Calculations on Ba2AuF6 (Cmce) with hybrid DFT (HSE06) yield a calculated E$_{gap}$ of 2.7 eV.
Calculations on Ba2CuFe2F14 (C2/c) with hybrid DFT (HSE06) yield a calculated E$_{gap}$ of 0.1 eV.
Calculations on Ra$_2$PuAmO$_6$ (Fm$\bar{3}$m) with hybrid DFT (HSE06) yield a calculated E$_{gap}$ of 1.3 eV.
With hybrid DFT (HSE06), we obtain for RaMg$_2$As$_2$ (P$\bar{3}$m1) a calculated E$_{gap}$ of 1.7 eV.